Simulation summary

yttrium monoaluminate (YAlO3) (Imma) was studied in LDA, where its computed widest gap near the Fermi level equals 4.286 eV and its computed gap between filled and empty levels equals 4.286 eV.
Within LDA, a sheet of 1T-HfS2 (P-3m1) (1 layer) is found to have a computed smallest direct gap of 1.891 eV.
The (11-20) surface of AgInSTe (R3m) (4.0 Å film) was studied in PBEsol, where its mean distance to the nearest neighbour equals 2.414 Å, its distance between the film's outermost nuclei equals 3.840 Å and its shortest distance between two atoms equals 2.311 Å.
A neutral missing Cl atom in lead dichloride (PbCl2) (Fm-3m) (24 atoms per supercell) was studied in r2SCAN, where its net spin moment of the cell equals 0.999 μB and its largest spin moment on one atom equals 0.054 μB.
Within SevenNet-l3i5 (machine-learned potential), Sn2HfGeO8 (Immm) is found to have a bulk modulus of 184 GPa.
Within optB88-vdW, Sn4Ge3 (001) (C2/m) (d_slab = 18.4 Å) is found to have a computed band gap of 0.0 eV.
Within PBE+D3(BJ), a free-standing 2D crystal of Cu2SeTe (Pmm2) (1 ML) is found to have a cleavage energy of 0.6 J/m².
The (100) surface of CsBaI3 (Pnma) (9.1 Å film) was studied in WC, where its ionization potential equals 5.7 eV.